DFT results

hcp Ru (21-31) twin boundary, Ti segregant, substitutional at a Ru site 1.6 Å from the GB plane, one solute per 0.93 nm² by r2SCAN (remark: this method missed its lab check) => energy change on moving the solute from a substitutional site in bulk Ru to the segregation site -0.36 eV